{"compound": "Rb2CuCl2Br2", "space_group": "P21/c, monoclinic", "system": "Ag-for-Cu substitution, 1 in every 4 substituted", "method": "DFT-PBEsol", "remark": "doubtful: the k-mesh, or the interpolation on it, may be too coarse", "net spin magnetic moment per cell [Bohr magnetons]": 0.000, "maximum spin magnetic moment on a single atom [Bohr magnetons]": 0.000}
{"compound": "scheelite-type yttrium orthovanadate", "space_group": "I41/a, tetragonal", "system": "P-for-O substitution, 1 in every 16 substituted", "method": "r2SCAN+rVV10", "net spin magnetic moment per cell [Bohr magnetons]": 1, "maximum spin magnetic moment on a single atom [Bohr magnetons]": 0.367}